MgV2Rh3 [P4/mmm] / r2SCAN+rVV10 / cell volume per atom: 14 Å³ per atom